Simulation summary

O-vacancy defect near the interface of an amorphous Al₂O₃ film on amorphous In₃GaZn₂O₈ (at a depth of 5.4 Å in amorphous In₃GaZn₂O₈ from interface 1, with 3 In and 1 Zn nearest neighbors) was studied in HSE06 (remark: one site in one model; a charge may be bound only by the small cell; this method missed its lab check), where its a_iso (115In, atom with the most spin, q = +1) equals 1141.6 MHz.
Within HSE06, near-interface V_O, a-Al₂O₃ on bixbyite In₂O₃(001) (0.0 Å into the bixbyite In2O3 from interface 1, at a site bonded to 1 Al + 2 In) (remark: one site in one model; this method missed its lab check) is found to have an a_iso (115In, atom with the most spin, q = +1) of 2429.4 MHz.
Within HSE06, an O vacancy with added H near the interface of amorphous HfO2 on amorphous InGaZn4O7 (0.9 Å into the amorphous InGaZn4O7 from interface 2) (remark: one site in one model; the passivant doesn't stay bonded at the defect; this method missed its lab check) is found to have an a_iso (115In, atom with the most spin, q = +2) of 4550.5 MHz.
Within HSE06, near-interfacial V_O defect containing 2 added H atoms, a-Al₂O₃ on a-InGaZnO₄ (within non-crystalline InGaZnO₄, 6.6 Å from interface no. 2) (remark: one site in one model; the passivant doesn't stay bonded at the defect; this method missed its lab check) is found to have an a_iso (115In, atom with the most spin, q = +3) of 3254.7 MHz.